{"formula": "the transition state of the gas-phase protolysis SiF(OCH3)3 + HF → SiF2(OCH3)2 + CH3OH", "case": "singlet path", "xc": "ωB97X-D3(BJ)", "distance between the Si and O atoms of the bond being broken [Å]": 1.77, "order of the breaking silicon-oxygen bond from Mayer analysis": 0.80, "distance between the H and F atoms of the bond being broken [Å]": 1.25, "order of the breaking hydrogen-fluorine bond from Mayer analysis": 0.36, "Si-F distance (forming bond) [Å]": 2.06, "Mayer bond order (MBO) of the Si–F bond being formed": 0.46}
{"formula": "first intermediate in the aqueous cleavage of the Si-O bond of Si(CH3)2-O in the ring Si(CH3)2O(SiH2O) (a cluster model of a low-k organosilicate) by HF with H3O⁺", "case": "3 further explicit waters, etchant at 1 mol/L, its parts already together, associative path; at this point: adduct", "xc": "B3LYP-D4/C-PCM", "Si–O distance to the leaving group [Å]": 1.772, "new-bond length d(Si–F) [Å]": 1.814, "angle subtended at the central atom by the added group and the leaving group [°]": 86}
{"formula": "intermediate in the aqueous cleavage of the Si-O bond of Si(OH)-O at a corner of the cube Si8O12, whose other corners bear H (a cluster model of SiO2) by F⁻", "case": "3 further explicit waters, etchant at 1 mol/L, associative path; at this point: adduct", "xc": "B3LYP-D4/C-PCM", "Si–O distance to the leaving group [Å]": 1.679, "new-bond length d(Si–F) [Å]": 1.747, "angle subtended at the central atom by the added group and the leaving group [°]": 88}
{"formula": "fifth transition state in the aqueous cleavage of the Si-O bond of Si(NH2)2(OH)-OSiH3 (a cluster model of silicon oxynitride) by two HF", "case": "3 further explicit waters, etchant at 1 mol/L, its parts already together, associative path; at this point: Si-O breaks", "xc": "B3LYP-D4/C-PCM", "Si–O distance to the leaving group [Å]": 2.880, "abs(ν_imag) [cm⁻¹]": 31}
{"formula": "first transition state in the aqueous cleavage of the Si-O bond of Si(CH3)(OH)2-OSiH3 (a cluster model of a low-k organosilicate) by F⁻", "case": "4 further explicit waters, etchant at 1 mol/L, associative path; at this point: Si-F forms", "xc": "B3LYP-D4/C-PCM", "Si–O distance to the leaving group [Å]": 1.691, "abs(ν_imag) [cm⁻¹]": 120, "Si-F distance (forming bond) [Å]": 2.136, "attack angle relative to the bond to the leaving group [°]": 172}
{"formula": "third transition state in the aqueous cleavage of the Si-O bond of Si(OH)2-O in the ring Si(OH)2O(SiH2O)3 (a cluster model of SiO2) by two HF", "case": "3 further explicit waters, etchant at 1 mol/L, its parts already together, associative path; at this point: Si-O breaks and 4 H transfers", "xc": "B3LYP-D4/C-PCM", "Si–O distance to the leaving group [Å]": 1.862, "abs(ν_imag) [cm⁻¹]": 344}
{"formula": "aqueous first transition state of Si-O bond cleavage by H3PO4 in Si(CH3)F2-OSiH3, an OSG low-k cluster model", "case": "3 further explicit waters, etchant at 1 mol/L, associative path; at this point: Si-O forms", "xc": "B3LYP-D4/C-PCM", "Si–O distance to the leaving group [Å]": 1.643, "abs(ν_imag) [cm⁻¹]": 111, "Si-O distance (forming bond) [Å]": 2.233, "attack angle relative to the bond to the leaving group [°]": 85}
{"formula": "first intermediate on the reaction profile for Si-O bond breaking in water with H3PO4 as the etchant (SiO2 represented by the Si(OH)F2-OSiH3 cluster)", "case": "2 further explicit waters, etchant at 1 mol/L, associative path; at this point: adduct", "xc": "B3LYP-D4/C-PCM", "Si–O distance to the leaving group [Å]": 1.671}
{"formula": "second intermediate in the aqueous cleavage of the Si-O bond of Si(CH2Cl)(CH3)2-OSiH3 (a cluster model of a silylated oxide or low-k film) by water", "case": "3 further explicit waters, in pure water, associative path; at this point: adduct", "xc": "B3LYP-D4/C-PCM", "Si–O distance to the leaving group [Å]": 1.909}
{"formula": "the first intermediate in the aqueous cleavage of the Si-O bond of SiF3-OSn(OH)3 (a cluster model of a silicate of Sn) by HF with H3O⁺", "case": "3 further explicit waters, etchant at 1 mol/L, its parts already together, associative path; at this point: adduct", "xc": "B3LYP-D4/C-PCM", "Si–O distance to the leaving group [Å]": 1.627}
{"formula": "2nd intermediate in Si-O cleavage with H2F3⁻(aq) as the etching species and the Si(OSiH3)3-OSiH3 cluster standing in for SiO2", "case": "3 further explicit waters, etchant at 1 mol/L, associative path; at this point: adduct", "xc": "B3LYP-D4/C-PCM", "Si–O distance to the leaving group [Å]": 1.861, "new-bond length d(Si–F) [Å]": 1.721, "angle subtended at the central atom by the added group and the leaving group [°]": 178}
{"formula": "intermediate in the aqueous cleavage of the Si-O bond of Si(CH3)(OH)2-OSiH3 (a cluster model of a low-k organosilicate) by H3PO4", "case": "1 further explicit water, etchant at 1 mol/L, associative path; at this point: adduct", "xc": "B3LYP-D4/C-PCM", "Si–O distance to the leaving group [Å]": 2.081}
{"formula": "second transition state in the aqueous cleavage of the Si-O bond of Si(CH3)(OH)2-OSiH3 (a cluster model of a low-k organosilicate) by F⁻", "case": "2 further explicit waters, etchant at 1 mol/L, associative path; at this point: Si-O breaks", "xc": "B3LYP-D4/C-PCM", "Si–O distance to the leaving group [Å]": 2.293, "abs(ν_imag) [cm⁻¹]": 168}
{"formula": "transition state of the first step in aqueous-phase Si-O cleavage of the SiO2 model compound Si(OH)3-OSi(OH)2F by F⁻", "case": "3 further explicit waters, etchant at 1 mol/L, associative path; at this point: Si-F forms", "xc": "B3LYP-D4/C-PCM", "Si–O distance to the leaving group [Å]": 1.660, "abs(ν_imag) [cm⁻¹]": 176, "Si-F distance (forming bond) [Å]": 2.264, "attack angle relative to the bond to the leaving group [°]": 175}
{"formula": "gas-phase formation of SiF2(OH)2 and HF from SiF3OH and H2O by protonolysis", "xc": "ωB97X-D3(BJ)", "Si-O distance (new bond, first product) [Å]": 1.61, "Si–O Mayer bond order in the first product (new bond)": 1.31, "q_Si (Hirshfeld, product 1) [e]": 0.62, "r(H–F) for the bond formed in the second product [Å]": 0.93, "Mayer bond order of the new H-F bond in the second product": 0.97}
{"formula": "second transition state in the aqueous cleavage of the Si-O bond of Si(CH3)(OH)2-OSiH3 (a low-k organosilicate cluster model) by H3PO4", "case": "6 further explicit waters, etchant at 1 mol/L, associative path; at this point: Si-O breaks", "xc": "B3LYP-D4/C-PCM", "Si–O distance to the leaving group [Å]": 2.304, "abs(ν_imag) [cm⁻¹]": 88}
{"formula": "1st intermediate of Si-O cleavage by aq. HF2⁻ (Si(OSiH3)F2-OSiH3, cluster model for SiO2)", "case": "4 further explicit waters, etchant at 1 mol/L, associative path; at this point: adduct", "xc": "B3LYP-D4/C-PCM", "Si–O distance to the leaving group [Å]": 1.672}
{"formula": "the transition state of the gas-phase protolysis Si(NH2)3(OCH3) + NH3 → Si(NH2)4 + CH3OH", "case": "singlet path", "xc": "ωB97X-D3(BJ)", "distance between the Si and O atoms of the bond being broken [Å]": 2.13, "order of the breaking silicon-oxygen bond from Mayer analysis": 0.47, "distance between the H and N atoms of the bond being broken [Å]": 1.21, "order of the breaking hydrogen-nitrogen bond from Mayer analysis": 0.57, "Si-N distance (forming bond) [Å]": 1.87, "Mayer bond order (MBO) of the Si–N bond being formed": 0.83}
{"formula": "the reactant complex of the gas-phase ligand exchange SiH(OCH3)3 + BH3 → SiH2(OCH3)2 + BH2OCH3", "case": "singlet", "xc": "ωB97X-D3(BJ)", "Si–O distance (bond broken in the reaction) [Å]": 1.70, "Mayer bond index of the Si-O bond that the reaction cleaves": 0.89, "B–H distance (bond broken in the reaction) [Å]": 1.21, "Mayer bond index of the B-H bond that the reaction cleaves": 0.94, "d(Si–H) for the bond formed by the reaction [Å]": 2.71, "Mayer bond order of the Si–H bond formed in the reaction": 0.03}
{"formula": "the second intermediate in the aqueous cleavage of the Si-O bond of SiH2(GeH3)-OH (a cluster model of SiGe) by HF", "case": "3 further explicit waters, etchant at 1 mol/L, associative path; at this point: adduct", "xc": "B3LYP-D4/C-PCM", "Si–O distance to the leaving group [Å]": 2.202, "new-bond length d(Si–F) [Å]": 1.700, "angle subtended at the central atom by the added group and the leaving group [°]": 175}
{"formula": "third activated complex of the reaction in which HF splits the silicon–oxygen bond of Si(OH)2F-OSi(OH)3 (a cluster mimicking SiO2) in aqueous solution", "case": "1 further explicit water, etchant at 1 mol/L, associative path; at this point: 2 H transfers", "xc": "B3LYP-D4/C-PCM", "Si–O distance to the leaving group [Å]": 1.821, "abs(ν_imag) [cm⁻¹]": 111}
{"formula": "intermediate for Si-O bond breaking in wet etching of SiO2 by aqueous OH⁻ (cluster model Si(OSiH3)(OH)2-OSiH3)", "case": "no further explicit waters, etchant at 1 mol/L, associative path; at this point: adduct", "xc": "B3LYP-D4/C-PCM", "Si–O distance to the leaving group [Å]": 1.784}
{"formula": "the second intermediate in the aqueous cleavage of the Si-O bond of SiF3-OHf(OH)3 (a cluster model of a silicate of Hf) by acid hydrolysis with H3O⁺", "case": "3 further explicit waters, etchant at 1 mol/L, associative path; at this point: adduct", "xc": "B3LYP-D4/C-PCM", "Si–O distance to the leaving group [Å]": 1.797}
{"formula": "the first transition state in the aqueous cleavage of the Si-O bond of SiF3-OH by water (helped by H3PO4)", "case": "3 further explicit waters, etchant at 1 mol/L, associative path; at this point: Si-O forms", "xc": "B3LYP-D4/C-PCM", "Si–O distance to the leaving group [Å]": 1.619, "abs(ν_imag) [cm⁻¹]": 152, "Si-O distance (forming bond) [Å]": 2.205, "attack angle relative to the bond to the leaving group [°]": 85}
{"formula": "the first transition state in the aqueous cleavage of the Si-O bond of Si(OH)3-OB(OH)2 (a cluster model of borosilicate glass) by HF with HCl", "case": "3 further explicit waters, etchant at 1 mol/L, its parts already together, associative path; at this point: Si-F forms and H transfer", "xc": "B3LYP-D4/C-PCM", "Si–O distance to the leaving group [Å]": 1.635, "abs(ν_imag) [cm⁻¹]": 192, "Si-F distance (forming bond) [Å]": 2.095, "attack angle relative to the bond to the leaving group [°]": 83}
{"formula": "gas-phase intermediate of Si(OCH3)3(CH2CH2CH3) + Si(OH)(OSiH3)3 → Si(OH)(OCH3)2(CH2CH2CH3) + Si(OCH3)(OSiH3)3", "case": "singlet, with both the old and the new bonds; second reactant: a molecular model of a lone silanol; surface modeled: silica", "xc": "ωB97X-D3(BJ)", "bond distance d_Si–O of the longer bond created by the reaction [Å]": 1.87, "Mayer bond order of the longer Si-O bond formed in the reaction": 0.72}
{"formula": "the second transition state in the aqueous cleavage of the Si-O bond of Si(OH)3-OSi(NH2)3 (a cluster model of silicon oxynitride) by OH⁻", "case": "3 further explicit waters, etchant at 1 mol/L, associative path; at this point: Si-O breaks", "xc": "B3LYP-D4/C-PCM", "Si–O distance to the leaving group [Å]": 2.253, "abs(ν_imag) [cm⁻¹]": 178}
{"formula": "first Si-O hydrolysis transition state (SiO2 cluster model SiF3-OSi(OH)3, aqueous)", "case": "1 further explicit water, in pure water, associative path; at this point: Si-O forms", "xc": "B3LYP-D4/C-PCM", "Si–O distance to the leaving group [Å]": 1.603, "abs(ν_imag) [cm⁻¹]": 164, "Si-O distance (forming bond) [Å]": 2.226, "attack angle relative to the bond to the leaving group [°]": 84}
{"formula": "the transition state of the gas-phase ligand exchange TaH(CH3O)4 + SiH4 → TaH2(CH3O)3 + SiH3OCH3", "case": "singlet path", "xc": "ωB97X-D3(BJ)", "Si-O distance (forming bond) [Å]": 2.11, "Mayer bond order (MBO) of the Si–O bond being formed": 0.35}
{"formula": "third transition state in the aqueous cleavage of the Si-O bond of Si(OH)3-OHf(OH)3 (a cluster model of a silicate of Hf) by F⁻", "case": "3 further explicit waters, etchant at 1 mol/L, associative path; at this point: Si-O breaks", "xc": "B3LYP-D4/C-PCM", "Si–O distance to the leaving group [Å]": 2.235, "abs(ν_imag) [cm⁻¹]": 170}
{"formula": "TS for Si-O bond breaking by H2O in the Si(OSiH3)F2-OSiH3 cluster model of SiO2, in water", "case": "no further explicit waters, etchant at 1 mol/L, direct path with no adduct; at this point: Si-O forms, Si-O breaks and H transfer", "xc": "B3LYP-D4/C-PCM", "Si–O distance to the leaving group [Å]": 1.872, "abs(ν_imag) [cm⁻¹]": 1368, "Si-O distance (forming bond) [Å]": 1.739, "attack angle relative to the bond to the leaving group [°]": 73}
{"formula": "second intermediate in the aqueous cleavage of the Si-O bond of SiF3-OTi(OH)3 (a cluster model of a silicate of Ti) by HF with H3O⁺", "case": "3 further explicit waters, etchant at 1 mol/L, its parts already together, associative path; at this point: adduct", "xc": "B3LYP-D4/C-PCM", "Si–O distance to the leaving group [Å]": 1.766}